Simulation summary

Task: estimate the r²SCAN result for Zr9Co2P4 in P4/mbm.
Answer: volume 17.9 Å³/atom

Task: estimate the r²SCAN result for HfVGe in I4/mmm.
Answer: quadrupole coupling size (V) 1.75 MHz, highest NQR line (V) 0.368 MHz, field gradient Vzz (Ge) 0.52 ×10²¹ V/m², field gradient's asymmetry (Ge) 0.00, quadrupole coupling size (Ge) 2.45 MHz and highest NQR line (Ge) 0.409 MHz

Task: estimate the r2SCAN+rVV10 result for AuInCl4 in I-4.
Answer: electron mass (in the ab plane) 0.43 m_e and electron mass (along c) 0.46 m_e

Task: estimate the r2SCAN+rVV10 result for AgSbSe2 in C2/c.
Answer: elastic constant (C46) -7.8 GPa